Calculated properties

DFT (LDA) run on MoS3SeW (Cm, #8), two-dimensional crystal, 2 layers (remark: doubtful) finished: ionization energy = 5.87 eV